Relaxed structures from a DFT study of interstitial Cu at the P core of the perfect 60° dislocation in InP (F-43m)

They can include metastable forms and reference structures, such as a clean host or a free molecule. Learned potentials proposed many of the starting structures, and made any amorphous part.

The defect in the dipole's cell (CuIn288P288, charge +3), relaxed in r2SCAN:
577
Lattice="19.6787 -20.5315 -0.9592 23.5939 20.5315 0.4259 0 0 16.707" pbc="T T T"
P 25.761 -0.475 -0.326
In 19.087 -2.98 -0.058
P 16.742 -3.895 0.031
P 23.94 -3.847 -0.047
In 26.354 -2.99 -0.042
P 21.718 -7.257 0.125
P 29.094 -7.187 0.149
In 24.124 -6.407 0.1
P 31.579 -3.569 0.099
P 21.507 -17.534 0.199
In 23.947 -16.638 0.201
P 24.131 -14.08 0.22
In 26.57 -13.241 0.234
P 26.642 -10.662 0.197
In 21.78 -9.818 0.198
In 29.077 -9.794 0.231
In 16.929 -6.448 0.195
In 31.522 -6.222 0.201
In 16.807 -16.698 0.257
P 16.956 -14.146 0.321
In 19.343 -13.247 0.252
P 19.383 -10.69 0.251
P 14.592 -7.405 0.332
In 14.645 -9.934 0.354
In 12.176 -3.522 0.38
In 34.208 -2.894 0.407
P 12.247 -10.733 0.516
In 9.815 -6.736 0.634
P 11.653 -1.019 0.596
P 42.143 -0.473 0.573
In 37.473 0.428 0.606
P 7.392 -7.371 0.744
P 35.002 -0.418 0.688
P 9.824 -4.242 0.82
P 38.003 2.947 0.758
In 5.321 -2.94 0.875
In 33.449 4.052 0.933
In 35.857 7.279 0.875
P 33.44 6.559 0.99
P 5.955 -0.419 1.074
In 1.309 0.468 1.097
P 31.092 3.173 1.064
In 31.004 10.639 1.087
In 8.348 0.543 1.196
P 9.169 2.963 1.209
In 28.655 7.331 1.166
P 28.607 9.856 1.195
P 11.766 6.271 1.294
P 26.306 6.411 1.302
In 14.193 7.222 1.347
P 14.209 9.827 1.273
P 21.486 9.809 1.342
In 16.65 10.673 1.334
In 23.884 10.686 1.3
P 23.948 13.243 1.333
P 16.728 13.253 1.33
In 26.336 14.143 1.276
In 11.768 3.653 1.351
In 26.449 3.868 1.359
P 19.118 6.392 1.398
In 21.527 7.251 1.375
In 19.175 14.088 1.364
P 19.404 16.65 1.427
P 26.524 16.7 1.362
In 21.859 17.539 1.426
P 16.866 2.955 1.488
P 24.106 2.952 1.479
In 19.283 3.836 1.495
P 15.023 -0.548 1.705
P 29.32 -0.425 1.725
In 17.372 0.428 1.708
In 24.531 0.423 1.729
P 22.162 -0.466 1.752
In 22.68 -2.99 2.019
In 31.424 0.851 2.025
P 20.294 -3.854 2.055
P 27.685 -3.803 2.083
In 15.608 -3.045 2.13
In 30.127 -2.895 2.127
P 25.378 -7.24 2.2
In 20.501 -6.407 2.209
In 27.802 -6.378 2.221
P 17.937 -17.582 2.337
In 20.345 -16.659 2.294
P 20.522 -14.103 2.336
In 22.932 -13.224 2.311
P 22.993 -10.662 2.289
P 30.279 -10.708 2.336
In 18.195 -9.837 2.344
In 25.412 -9.81 2.279
P 18.12 -7.284 2.29
P 32.734 -7.158 2.314
In 15.812 -13.265 2.422
P 13.409 -4.207 2.421
P 15.82 -10.726 2.454
In 13.431 -6.719 2.474
In 35.208 -6.388 2.456
P 35.395 -3.811 2.503
In 11.048 -9.968 2.633
In 37.911 -2.997 2.56
P 11.031 -7.455 2.706
P 38.568 -0.491 2.688
In 41.015 0.422 2.667
In 6.261 -6.484 2.844
In 34.052 0.675 2.819
P 6.305 -3.938 2.948
In 8.681 -3.228 2.858
P 11.488 -0.939 2.881
In 36.95 3.907 2.86
P 37.015 6.435 2.95
P 34.558 3.156 3
In 32.255 7.35 3.096
P 9.351 -0.736 3.17
P 2.46 -0.428 3.177
In 4.909 0.487 3.217
P 5.468 3.011 3.243
In 29.916 4.036 3.165
P 29.864 6.545 3.243
P 32.213 9.866 3.163
In 7.953 3.855 3.3
P 8.095 6.419 3.298
In 27.437 10.706 3.297
In 13.009 10.756 3.345
In 10.559 7.218 3.363
In 25.115 7.272 3.395
P 17.866 9.814 3.428
P 25.062 9.821 3.383
In 20.289 10.666 3.433
P 20.367 13.23 3.448
P 27.462 13.247 3.353
In 22.782 14.107 3.432
P 13.131 2.906 3.483
P 27.644 3.003 3.454
In 15.593 3.817 3.55
P 15.457 6.386 3.451
P 22.735 6.392 3.467
In 17.89 7.245 3.479
P 23.015 16.665 3.505
In 25.429 17.587 3.477
In 13.674 0.411 3.639
P 20.522 2.966 3.602
In 22.906 3.841 3.556
P 18.575 -0.46 3.834
In 20.951 0.432 3.82
In 28.08 0.494 3.775
P 25.761 -0.474 3.852
P 23.941 -3.848 4.132
In 19.101 -2.98 4.139
In 26.354 -2.99 4.137
P 16.757 -3.89 4.248
P 21.719 -7.257 4.305
P 29.095 -7.182 4.328
In 24.126 -6.407 4.278
P 31.581 -3.567 4.277
In 12.059 -3.265 4.306
P 21.512 -17.533 4.375
In 16.807 -16.697 4.435
In 23.954 -16.641 4.374
P 24.133 -14.081 4.398
In 19.343 -13.246 4.431
In 26.568 -13.228 4.42
P 19.384 -10.689 4.43
P 26.643 -10.652 4.379
In 21.781 -9.817 4.377
In 29.078 -9.788 4.411
In 16.932 -6.442 4.384
In 31.524 -6.219 4.379
P 16.956 -14.145 4.501
In 14.647 -9.92 4.572
P 14.597 -7.391 4.592
In 34.209 -2.894 4.585
P 12.255 -10.739 4.704
P 42.148 -0.473 4.746
In 9.833 -6.612 4.789
In 37.474 0.429 4.784
P 7.421 -7.324 4.913
P 9.784 -4.085 4.917
P 35.004 -0.418 4.867
P 38.002 2.949 4.937
In 5.364 -2.93 5.078
In 33.448 4.053 5.111
In 35.86 7.275 5.058
P 31.09 3.175 5.242
P 33.441 6.56 5.169
P 6.135 -0.442 5.261
In 8.653 0.439 5.349
In 1.315 0.467 5.264
In 28.664 7.348 5.345
In 31.022 10.679 5.265
P 9.232 2.941 5.37
P 14.214 9.841 5.449
P 28.625 9.877 5.371
In 11.802 3.696 5.547
In 26.454 3.877 5.537
P 11.777 6.303 5.47
P 26.315 6.421 5.479
In 14.206 7.238 5.526
P 21.489 9.812 5.52
In 16.655 10.682 5.511
In 23.887 10.688 5.479
P 23.954 13.247 5.512
P 16.731 13.26 5.507
In 19.178 14.092 5.54
In 26.344 14.147 5.458
P 26.557 16.703 5.549
P 19.12 6.392 5.575
In 21.528 7.252 5.553
P 19.407 16.653 5.603
In 21.861 17.54 5.6
P 16.866 2.967 5.664
P 24.111 2.958 5.657
In 19.285 3.832 5.673
P 14.875 -0.529 5.769
In 17.265 0.425 5.845
P 22.178 -0.463 5.936
P 29.317 -0.424 5.904
In 24.543 0.43 5.911
P 20.304 -3.852 6.245
In 22.687 -2.988 6.201
In 31.423 0.852 6.198
P 27.685 -3.803 6.262
In 15.492 -3.028 6.277
In 30.126 -2.894 6.305
P 25.379 -7.239 6.381
In 20.505 -6.406 6.39
In 27.802 -6.378 6.401
P 17.939 -17.583 6.513
In 20.347 -16.66 6.468
P 20.524 -14.104 6.513
In 22.934 -13.226 6.487
P 22.995 -10.664 6.467
P 30.28 -10.707 6.515
In 18.201 -9.832 6.525
In 25.413 -9.809 6.462
P 18.126 -7.281 6.474
P 32.735 -7.156 6.491
P 13.173 -3.927 6.521
In 15.813 -13.271 6.604
P 15.831 -10.735 6.646
In 13.354 -6.474 6.625
In 35.209 -6.386 6.633
P 35.398 -3.81 6.68
In 37.915 -2.997 6.737
In 11.051 -9.917 6.793
In 41.019 0.421 6.84
P 11.015 -7.397 6.858
P 38.571 -0.492 6.864
In 6.285 -6.454 7.023
In 34.049 0.675 6.996
In 36.949 3.907 7.04
P 6.39 -3.909 7.139
In 8.782 -3.17 7.081
P 37.016 6.434 7.133
P 34.557 3.157 7.178
P 2.479 -0.433 7.33
In 4.942 0.467 7.339
In 29.919 4.043 7.343
In 32.26 7.368 7.271
P 32.222 9.885 7.337
P 9.589 -0.739 7.419
P 5.482 2.997 7.407
P 29.87 6.553 7.42
In 7.974 3.829 7.453
P 8.104 6.401 7.464
In 10.562 7.219 7.546
In 27.447 10.718 7.472
In 13.01 10.759 7.524
P 27.485 13.26 7.53
P 13.153 2.872 7.634
P 27.647 3.009 7.632
P 15.461 6.387 7.628
P 22.738 6.393 7.644
In 25.118 7.276 7.571
P 17.867 9.817 7.604
P 25.071 9.827 7.559
In 20.29 10.668 7.609
P 20.368 13.231 7.625
In 22.782 14.107 7.607
In 25.428 17.587 7.643
In 15.579 3.814 7.723
In 22.905 3.841 7.733
In 17.89 7.247 7.655
P 23.015 16.665 7.678
In 13.602 0.315 7.793
P 20.521 2.967 7.78
P 18.535 -0.452 7.968
P 25.762 -0.471 8.035
In 20.921 0.428 7.978
In 28.081 0.499 7.956
P 23.943 -3.844 8.314
In 19.052 -2.973 8.293
In 26.356 -2.987 8.316
P 16.699 -3.874 8.386
P 21.517 -17.538 8.546
In 23.962 -16.654 8.534
P 21.722 -7.255 8.484
P 29.095 -7.188 8.507
In 16.911 -6.423 8.549
In 24.127 -6.404 8.458
P 31.58 -3.569 8.454
In 16.808 -16.702 8.61
P 24.137 -14.092 8.571
In 19.345 -13.245 8.606
In 26.576 -13.249 8.589
P 19.388 -10.688 8.608
P 26.646 -10.668 8.555
In 21.783 -9.815 8.553
In 29.079 -9.796 8.592
In 31.523 -6.222 8.557
P 11.441 -0.671 8.625
P 16.961 -14.151 8.678
In 14.624 -9.862 8.714
P 14.552 -7.322 8.696
In 12.086 -3.127 8.701
In 34.208 -2.895 8.761
P 12.242 -10.708 8.87
P 42.157 -0.476 8.916
In 9.822 -6.641 8.972
P 35.002 -0.419 9.042
In 37.472 0.427 8.959
P 7.409 -7.341 9.094
P 9.826 -4.144 9.12
P 38.004 2.945 9.113
In 5.344 -2.946 9.24
In 35.857 7.3 9.229
In 33.45 4.062 9.287
P 33.442 6.57 9.344
In 8.517 0.432 9.398
In 1.328 0.462 9.419
P 31.093 3.18 9.419
In 31.015 10.669 9.442
P 6.035 -0.453 9.452
P 9.21 2.914 9.541
In 28.66 7.343 9.521
P 28.619 9.87 9.548
P 11.776 6.272 9.642
P 14.212 9.835 9.626
In 26.343 14.141 9.631
In 11.792 3.645 9.675
In 26.449 3.873 9.714
P 26.311 6.417 9.656
In 14.197 7.229 9.697
In 21.53 7.253 9.73
P 21.49 9.812 9.696
In 16.652 10.678 9.687
In 23.888 10.687 9.654
P 23.953 13.244 9.687
P 16.731 13.258 9.684
In 19.178 14.091 9.717
P 26.542 16.695 9.72
P 16.869 2.968 9.836
P 24.106 2.956 9.835
In 19.282 3.838 9.849
P 19.122 6.396 9.752
P 19.41 16.652 9.78
In 21.866 17.538 9.776
P 14.958 -0.53 9.945
In 17.31 0.426 10.032
P 22.146 -0.461 10.108
P 29.323 -0.422 10.08
In 24.52 0.425 10.084
P 20.277 -3.847 10.4
P 27.687 -3.803 10.438
In 22.665 -2.986 10.369
In 31.426 0.858 10.38
In 15.527 -3.011 10.476
In 30.129 -2.894 10.482
In 20.347 -16.661 10.637
P 22.996 -10.665 10.64
In 25.414 -9.812 10.633
P 18.112 -7.275 10.636
P 25.381 -7.241 10.555
In 20.493 -6.401 10.559
In 27.803 -6.378 10.577
P 17.941 -17.588 10.686
P 20.525 -14.106 10.685
In 22.934 -13.226 10.655
P 30.28 -10.728 10.693
In 18.193 -9.828 10.693
P 32.733 -7.165 10.669
In 15.809 -13.255 10.765
P 15.816 -10.714 10.785
In 13.373 -6.538 10.809
In 35.206 -6.392 10.81
P 13.251 -4.012 10.762
P 35.394 -3.815 10.856
In 37.91 -3 10.91
In 11.046 -9.92 10.979
P 11.012 -7.403 11.05
P 38.57 -0.495 11.037
In 41.018 0.418 11.007
In 6.277 -6.467 11.2
In 8.758 -3.208 11.22
In 34.054 0.677 11.172
In 36.951 3.913 11.211
P 6.365 -3.922 11.308
P 37.015 6.441 11.299
P 34.56 3.159 11.352
In 32.258 7.365 11.449
P 9.477 -0.733 11.518
P 2.435 -0.434 11.521
In 4.872 0.475 11.512
In 29.917 4.043 11.519
P 32.218 9.882 11.516
P 5.465 2.991 11.589
In 7.962 3.815 11.613
P 8.102 6.385 11.647
P 29.868 6.553 11.597
In 27.443 10.713 11.65
In 10.567 7.191 11.717
In 25.115 7.273 11.749
P 25.067 9.823 11.736
In 13.007 10.748 11.701
P 27.476 13.254 11.708
P 13.154 2.896 11.804
P 27.646 3.007 11.807
P 15.459 6.391 11.803
P 22.735 6.39 11.822
In 17.89 7.247 11.831
P 17.866 9.816 11.781
In 20.289 10.666 11.786
P 20.367 13.23 11.802
In 22.782 14.105 11.784
In 25.432 17.576 11.826
In 13.704 0.388 11.93
In 15.592 3.824 11.894
In 22.9 3.838 11.912
P 23.016 16.663 11.859
P 20.514 2.965 11.958
In 28.078 0.497 12.127
P 18.526 -0.456 12.177
P 25.758 -0.473 12.203
In 20.914 0.427 12.171
P 23.936 -3.847 12.478
In 19.071 -2.975 12.476
In 26.35 -2.989 12.487
P 11.48 -0.727 12.459
In 24.122 -6.406 12.628
P 16.724 -3.881 12.576
P 31.582 -3.57 12.631
P 21.505 -17.533 12.723
In 23.944 -16.637 12.708
P 24.13 -14.08 12.745
P 26.644 -10.664 12.729
In 21.78 -9.817 12.724
P 21.716 -7.257 12.651
P 29.095 -7.19 12.682
In 16.92 -6.432 12.729
In 31.523 -6.224 12.733
In 16.809 -16.7 12.78
P 16.957 -14.147 12.84
In 19.344 -13.248 12.778
In 26.569 -13.241 12.762
P 19.384 -10.69 12.775
In 29.079 -9.798 12.764
In 14.638 -9.903 12.89
P 14.577 -7.371 12.872
In 12.061 -3.205 12.853
In 34.209 -2.895 12.937
P 12.249 -10.729 13.042
P 42.13 -0.476 13.095
In 37.478 0.428 13.134
In 9.818 -6.624 13.158
P 35.007 -0.42 13.217
P 7.409 -7.336 13.275
P 9.78 -4.113 13.314
P 38.004 2.948 13.286
In 5.361 -2.984 13.43
In 8.328 0.464 13.437
In 35.859 7.283 13.404
In 33.449 4.055 13.462
P 33.441 6.561 13.519
In 1.288 0.472 13.605
P 31.092 3.174 13.592
In 31.015 10.671 13.621
P 5.958 -0.456 13.651
P 9.182 2.874 13.737
In 28.661 7.344 13.699
P 28.619 9.872 13.726
P 11.766 6.237 13.828
P 26.312 6.418 13.833
P 14.206 9.819 13.805
In 23.883 10.682 13.831
In 26.34 14.134 13.811
In 11.795 3.602 13.869
In 26.45 3.874 13.89
P 19.112 6.381 13.929
In 14.188 7.21 13.877
In 21.521 7.245 13.907
P 21.484 9.805 13.873
In 16.646 10.669 13.864
P 16.725 13.25 13.861
P 23.949 13.24 13.866
In 19.172 14.085 13.893
P 26.547 16.689 13.907
In 21.851 17.535 13.949
P 16.849 2.947 14.016
P 24.108 2.956 14.011
In 19.27 3.821 14.029
P 19.399 16.647 13.955
P 14.841 -0.543 14.191
In 17.245 0.4 14.226
P 22.166 -0.466 14.28
P 29.318 -0.425 14.253
In 24.534 0.427 14.259
In 22.681 -2.991 14.546
Cu 10.776 -0.246 14.455
In 31.425 0.849 14.546
P 20.296 -3.853 14.578
P 27.682 -3.804 14.611
In 15.533 -3.022 14.649
P 25.376 -7.241 14.729
In 20.502 -6.407 14.736
In 30.125 -2.896 14.656
In 20.345 -16.66 14.821
In 22.931 -13.226 14.836
P 22.991 -10.664 14.816
In 25.41 -9.812 14.808
P 18.123 -7.286 14.812
P 32.733 -7.164 14.845
In 27.8 -6.379 14.75
P 17.936 -17.581 14.864
P 20.521 -14.104 14.864
In 15.815 -13.278 14.941
P 30.278 -10.724 14.867
In 18.199 -9.838 14.869
P 13.265 -4.061 14.9
P 15.829 -10.742 14.962
In 13.383 -6.595 14.969
In 35.206 -6.391 14.987
P 35.395 -3.814 15.034
In 11.049 -9.948 15.146
In 37.912 -2.998 15.091
P 11.014 -7.432 15.215
P 38.569 -0.493 15.218
In 41.017 0.422 15.196
In 34.051 0.673 15.346
In 6.29 -6.449 15.383
In 36.95 3.906 15.389
P 6.418 -3.896 15.51
In 8.835 -3.207 15.496
P 34.558 3.155 15.529
P 37.015 6.433 15.477
In 32.257 7.353 15.623
P 2.406 -0.428 15.691
In 4.823 0.519 15.717
In 29.917 4.035 15.694
P 32.217 9.869 15.69
P 5.444 3.018 15.763
In 7.938 3.827 15.804
P 8.094 6.395 15.814
P 29.866 6.544 15.772
In 27.446 10.719 15.826
In 10.558 7.197 15.889
In 25.116 7.276 15.924
P 25.069 9.827 15.913
In 13.006 10.749 15.876
P 27.488 13.264 15.887
P 13.107 2.807 16.023
P 27.645 3.003 15.983
P 15.442 6.356 15.984
P 22.736 6.392 15.997
In 17.876 7.228 16.007
P 17.858 9.8 15.958
In 20.281 10.658 15.962
P 20.359 13.222 15.978
In 22.773 14.101 15.96
P 22.997 16.66 16.031
In 25.405 17.581 15.993
P 20.518 2.963 16.133
In 15.563 3.78 16.078
In 22.903 3.839 16.087
P 9.723 -0.822 16.245
P 18.549 -0.462 16.333
In 13.718 0.31 16.323
In 20.932 0.426 16.333
In 28.08 0.495 16.305
